First-principles data

| formula | symmetry | case | theory | surface energy [J/m2] |
|---|---|---|---|---|
| (110) CoRhNb2 surface | No. 123 | t_film = 4.0 Å | r²SCAN | 2.48 |